Computed values

Calculations on YKCs2Br6 (#225) ((001) biaxial strain, ε = +1.2%) with r²SCAN (remark: doubtful: two programs disagree under PBEsol) yield an electron effective mass of 1.35 m_e.